Simulation summary

Compound  Symmetry  lab value  Functional  net spin moment [μB/atom]
HoCsSe₂  R-3m, rhombohedral  -  PBEsol+SOC  1.0
MnFe₂Si  Fm-3m, cubic  saturation moment per atom 0.583 μB (L2_1)  LDA  0.7